Computed values

DFT-r2SCAN run on ordered AlSb₀.₁₂₅As₀.₈₇₅ (F4̄3m, no. 216), Cr atom occupying an Al lattice site, an ordered alloy, on the 16e site with 3 As + 1 Sb neighbours at a mean 2.49 Å finished: unpaired electrons (charge +1) = 2, unpaired electrons (charge 0) = 3, unpaired electrons (charge -1) = 4, local moment on the Cr atom (charge +1, in its PAW sphere) = 2.69 μB, local moment on the Cr atom (charge 0, in its PAW sphere) = 3.00 μB, local moment on the Cr atom (charge -1, in its PAW sphere) = 3.31 μB
DFT-HSE06 run on cubic cerium(IV) oxide, Ir atom occupying a Ce lattice site (remark: spin-orbit coupling matters here, and is left out; less sure for a partly filled d or f shell; r2SCAN misplaces the host's 4f levels; a charge may not be stable; the host's gap may be too narrow) finished: transition level above valence band (-2/-3) = 2.89 eV, transition level below conduction band (-2/-3) = 0.74 eV
r2SCAN+rVV10 run on α-cristobalite SiO2(101) with 4.9 single silanols per nm², band of the Si-O stretch of OH bonded to Si (mixed with the bend of OH bonded to Si; motion of the slab's own bonds; 5 modes per cell) at the reacting site after the step Hf-O-H* + AlMe3 → Hf-O-AlMe2* + CH4 (earlier: HfCl4 binds at O-H and loses Cl as HCl, then H2O replaces the grafted group's Cl with OH, releasing HCl (three times)), 1.6 nm² cell (remark: the product may have lower forms) finished: mean length of the stretching bonds = 1.616 Å, Cartesian force constant between the bond's two atoms (along the bond) = 28.2 eV/Å², share of the named motion in the band = 57 %
DLPNO-CCSD(T)/CBS//B3LYP-D4 plus ωB97M-V/SMD solvation run on wet-etch step in which aqueous OH⁻ breaks the Si-O bond of the SiO₂ cluster model Si(OH)F₂-OSiH₃, 1 further explicit water, etchant at 1 mol/L, associative path (remark: this method missed its lab check; with so few waters the barrier may be far off) finished: Gibbs energy barrier at 25 °C (largest rise from the reactants or any minimum reached first) = 68.5 kJ/mol, log10 of the Eyring rate per bond in s⁻¹ (25 °C, 1 mol/L of etchant) = 0.8
r2SCAN+rVV10 run on tetragonal ZrO₂:Sr,Nb (P42/nmc, 3.12% Sr and 6.25% Nb relative to all cations), stress-free, one quasi-random Zr29Nb2SrO64 cell (remark: not checked against measurements) finished: mean optical permittivity = 5.14
DFT-r2SCAN run on tantalum disilicide (P6₂22, no. 180), Ir in solid solution, rich limits set by the pure elements or spontaneous vacancies, ignoring other compounds (remark: not checked against measurements) finished: equilibrium activation energy of diffusion as an interstitial, from its most stable site (Ta-rich) = 4.40 eV, equilibrium activation energy of diffusion as an interstitial, from its most stable site (Si-rich) = 4.64 eV
r2SCAN+rVV10 run on Mg+Si co-substituted rocksalt Al₀.₇₅Sc₀.₂₅N (cation-site fractions: 4.17% Mg, 4.17% Si), stress-free, one quasi-random Al32Sc12Si2Mg2N48 cell finished: volume per cation site = 18.16 Å³
LDA on r2SCAN+rVV10 geometries run on a free-standing (001) film of 6 cation layers cut from α-PbO2-type (Pbcn) TiO2, indexed on a 4.5 × 5.5 × 4.9 Å cell, 2×1 cell, with 5 H2O taken up on each face per 50 Å² cell (remark: the same calculation in r2SCAN+rVV10 missed its lab check) finished: surface energy (mean of both faces, relative to the crystal and free H2O at 0 K) = -0.99 J/m2, energy change from the bare film (per H2O taken up, negative if favorable) = -1.517 eV